Calculated properties

1. Hg₂CdTeSe₂ (I-4m2): HSE06 with spin-orbit coupling SOC-included electronic gap at the HSE06 level 0.00 eV, topological gap (HSE06) 0.00 eV
2. SiO2 (P6222): HSE06 with spin-orbit coupling SOC-included electronic gap at the HSE06 level 7.49 eV
3. Ag₂In₂SeS₃ (C2): HSE06 with spin-orbit coupling SOC-included electronic gap at the HSE06 level 1.23 eV